Calculated properties

compound	symmetry	system	method	result
orthorhombic Ti	Cmcm	-	r2SCAN	number of electrons in occupied 3d states per Ti atom 3.0; centre of gravity of the occupied Ti 3d states with respect to the Fermi energy -1.27 eV
triclinic C7H5AlCl2O2	P-1	-	r2SCAN+rVV10	principal EFG component Vzz at the Al site 1.43 ×10²¹ V/m²; EFG asymmetry parameter η at the Al site 0.43; modulus of the aluminum nuclear quadrupole coupling e²Qq/h 5.06 MHz; highest nuclear quadrupole resonance frequency of aluminum 1.47 MHz
monoclinic Na2CuCl4	C2/m	-	HSE06	computed energy band gap 3.01 eV
rhombohedral In6Al7	R-3m	-	r2SCAN	worst-axis resistivity scaling figure of merit ρ0 × λ 8.29 ×10⁻¹⁶ Ω m²
tetragonal Zr2Pd9In	I4mm	-	r2SCAN	number of electrons in occupied 5p states per In atom 2.0; centre of gravity of the occupied In 5p states with respect to the Fermi energy -3.67 eV
monoclinic CoNiRh	P21/m	-	r2SCAN	partial DOS of Co 3d states at EF per eV and Co atom 0.95; partial DOS of Ni 3d states at EF per eV and Ni atom 0.93; partial DOS of Rh 4d states at EF per eV and Rh atom 0.72
rhombohedral Ba2SrNp3N8	R3m	-	r2SCAN	formation enthalpy -1.18 eV/atom
orthorhombic PoO(OH)2	P212121	-	r2SCAN+rVV10	nearest-neighbour bond length d(O–H) 1.00 Å; nearest-neighbour bond length d(Po–O) 2.08 Å
orthorhombic CeAu4Si2	Cmmm	-	r2SCAN	D(EF) with spin-orbit interaction 0.39 per eV per atom
monoclinic Ba2FeO4	P21/c	-	r2SCAN+U	bulk modulus K 66 GPa
monoclinic CsAgLaBr6	C2	-	r2SCAN+rVV10	energy offset ΔE to the next same-spin valence band 0.46 eV
monoclinic CsMgZnCl5	C2/c	-	r2SCAN+rVV10	nearest-neighbour bond length d(Zn–Cl) 2.27 Å; nearest-neighbour bond length d(Mg–Cl) 2.39 Å; nearest-neighbour bond length d(Cs–Cl) 3.30 Å
Zr3Rh4Cu	Pmmm	-	r2SCAN	ωp 4.10 eV; rms band velocity at the Fermi level 5.58 ×10⁵ m/s; λ × ρ0 17.1 ×10⁻¹⁶ Ω m²; ωp,min 3.46 eV; plasma frequency along the direction where it is highest 5.00 eV; product of resistivity and electron mean free path along the most favourable axis 11.1 ×10⁻¹⁶ Ω m²
orthorhombic Zr3Fe2Co	Cmmm	-	r2SCAN	ωp 4.93 eV; rms band velocity at the Fermi level 4.90 ×10⁵ m/s; λ × ρ0 10.8 ×10⁻¹⁶ Ω m²; ωp,min 4.59 eV; plasma frequency along the direction where it is highest 5.19 eV; product of resistivity and electron mean free path along the most favourable axis 9.54 ×10⁻¹⁶ Ω m²
triclinic CuAuF5	P-1	-	r2SCAN	mh* (4° from b) 4.3 mₑ; hole effective mass at 8° from the normal to the ab plane 17 mₑ
tetragonal ordered Fe2CoSn0.5Si0.5	P-4m2	-	r2SCAN	reflectivity at 450 nm 53 %; reflectivity at 550 nm 56 %; reflectivity at 633 nm 59 %; reflectivity at 650 nm 59 %
tetragonal Ce2BiON	I-4m2	-	HSE06	largest absolute integrated magnetization in any Ce atomic sphere 0.57 Bohr magnetons
tetragonal PtIn4	P4/mmm	-	r2SCAN	elastic constant C11 99.0 GPa; elastic constant C12 35.5 GPa; elastic constant C13 56.5 GPa; elastic constant C33 129 GPa; elastic constant C44 8.0 GPa; elastic constant C66 30.8 GPa
Ba13Sn8Si6As22	I-42m	-	r2SCAN+rVV10	formation enthalpy -0.86 eV/atom
cubic LuScNi4	F-43m	-	r2SCAN	density of states at the Fermi energy 0.59 per eV per atom
monoclinic Tl3Mn2CrS6	C2/m	-	r2SCAN	ωp 2.15 eV; rms band velocity at the Fermi level 3.27 ×10⁵ m/s; λ × ρ0 36.9 ×10⁻¹⁶ Ω m²; ωp,min 1.64 eV; plasma frequency along the direction where it is highest 2.72 eV; product of resistivity and electron mean free path along the most favourable axis 24.8 ×10⁻¹⁶ Ω m²
orthorhombic ordered BaTe0.5Se1.5	Immm	-	r2SCAN+rVV10	absorption cross section per unit volume of a small sphere in water from 400 to 700 nm 18 μm²/μm³; absorption cross section per unit volume of a small sphere in water from 700 to 1350 nm 1.5 μm²/μm³
SrHgZnF6	P-31c	-	r2SCAN	me* in the ab plane 0.64 mₑ; c-axis electron effective mass 0.79 mₑ
rhombohedral Au2SnAs	R-3m	-	r2SCAN	computed energy band gap 0.00 eV
orthorhombic Mg2In3Sn	Fmmm	Mössbauer hyperfine parameters of 119Sn	r2SCAN	Sn Mössbauer isomer shift with respect to CaSnO3 or SnO2 2.38 mm/s; Mössbauer quadrupole splitting of tin 0.29 mm/s; principal EFG component Vzz at the Sn site -3.19 ×10²¹ V/m²; EFG asymmetry parameter η at the Sn site 0.79
cubic Cu6ZrWS8	F-43m	-	r2SCAN	bulk modulus K 43 GPa
orthorhombic Rb2SnP2	Ibam	-	r2SCAN+rVV10	formation enthalpy -0.48 eV/atom
orthorhombic Y2PdSe	Cmcm	-	r2SCAN	reflectivity at 450 nm 29 %; reflectivity at 550 nm 41 %; reflectivity at 633 nm 42 %; reflectivity at 650 nm 43 %
orthorhombic ScAu4Si2	Cmmm	-	r2SCAN	atomic volume 17.6 Å3/atom
Ti2VSi6	C222	-	r2SCAN	principal EFG component Vzz at the Ti site -1.48 ×10²¹ V/m²; EFG asymmetry parameter η at the Ti site 0.55; modulus of the titanium nuclear quadrupole coupling e²Qq/h 8.85 MHz; highest nuclear quadrupole resonance frequency of titanium 1.84 MHz; principal EFG component Vzz at the V site 1.45 ×10²¹ V/m²; EFG asymmetry parameter η at the V site 0.30
hexagonal HoRhSn	P-62m	-	r2SCAN	ωp 3.31 eV; rms band velocity at the Fermi level 4.11 ×10⁵ m/s; λ × ρ0 20.8 ×10⁻¹⁶ Ω m²; ωp,min 2.80 eV; plasma frequency along the direction where it is highest 4.15 eV; product of resistivity and electron mean free path along the most favourable axis 13.3 ×10⁻¹⁶ Ω m²
Na2PbNiF8	Cmmm	-	r2SCAN+U	nearest-neighbour bond length d(Ni–F) 1.89 Å; nearest-neighbour bond length d(Pb–F) 2.06 Å; nearest-neighbour bond length d(Na–F) 2.19 Å